DFT results

MgInAlTe4 in I-4, +2% uniaxial strain along [100] by r²SCAN -> total (electronic + ionic) dielectric constant 9
K1 Li1 Te2 Zn1 in I-4m2 by SOGGA -> total (electronic + ionic) dielectric constant 12
Ge2 N2 O1 in Cmc2₁ by r²SCAN -> total (electronic + ionic) dielectric constant 7
Be3CdSe2Te2 in C2 by r²SCAN -> total (electronic + ionic) dielectric constant 9